DFT results

Al10TaW (P312) by SevenNet-l3i5 (machine-learned potential) (remark: without LO-TO splitting) -> highest zone-center phonon frequency 325 cm⁻¹
Cu2InAlSe4 (P-3m1) by PBE -> elastic constant C13 36.00 GPa, elastic constant C33 191.1 GPa, elastic constant C44 3.11 GPa, Poisson's ratio (Hill average) 0.384
BiSbTe3 (P2/m), uniaxial ε_[010] = +3%, ε⊥ = 0 by PBE+D3(BJ) -> uniaxial stress, positive in tension 2.024 GPa
wurtzite gallium nitride, under 3 GPa by PBE -> lowest optical phonon at the zone centre (negative if imaginary) 136.9 cm⁻¹, mean electronic relative permittivity 5.873, long-wavelength refractive index (mean over directions) 2.423 [experimental value: GaN (hexagonal, P63mc) at ambient pressure: refractive index = 2.4; GaN (wurtzite, P63mc) at ambient pressure: electronic permittivity = 5.35 (high-frequency)]